Computed values

| Formula | Space group | System | Theory | Electron affinity [eV] | experiment |
|---|---|---|---|---|---|
| CdZn2S3 | I-4m2 | (100) surface, 7.9 Å film | PBE+U | 3.97 | - |
| (100) TiZrO$_4$ surface | Pmma | 5.8 Å film | RPBE | 4.03 | - |
| (010) InSc$_5$N$_6$ surface | Cmmm | 6.8 Å film | PBE | 2.99 | - |
| (110) diamond cubic Si surface | Fd$\bar{3}$m | 17.4 Å film, hydrogen-capped | r²SCAN | 3.72 | - |
| ZnNaSb | - | (100) thin film, about 11 Å thick, with Li for the outermost Na | HSE06 | 3.72 | - |
| (010) Zn$_2$CdMgS$_4$ surface | Cm | 3.9 Å film | r²SCAN | 3.13 | - |
| SnTiZr$_2$S$_5$Se$_3$ | - | two-dimensional (2D) nanosheet | HSE06 | 5.72 | - |
| SbPO$_4$ | P2$_1$/m | two-dimensional (2D) nanosheet, 2 layers | PBEsol+D3(BJ) | 2.26 | - |
| beta-Mn2V2O7 | C2/m | (010) surface, 4.3 Å film | r²SCAN | 3.96 | Mn2V2O7 (phase not stated): electron affinity 3.9 eV (film, n-type, undoped, UPS and optical gap) |
| In2Ga2AlAs5 | Cm | (010) surface, 8.2 Å film | HSE06@PBE | 3.71 | - |
| BiSbSe$_3$ | - | As-for-Bi substitution (As$_\text{Bi}$) in a sheet, 1 in 7 | HSE06@PBE | 4.73 | - |
| alpha-PbO2 | Pbcn | (100) surface, 7.6 Å film | PBE | 7.35 | - |